Within r2SCAN+rVV10, non-crystalline B$_{0.57}$Ge$_{0.43}$O$_{1.715}$ (remark: a learned potential made the glass) is found to have a density of 2.858 g/cm³, a Young's modulus of 34.340 GPa, a mean coordination of the cations of 3.455, a mean bond length of 1.560 Å and a formation energy of -2.122 eV/atom.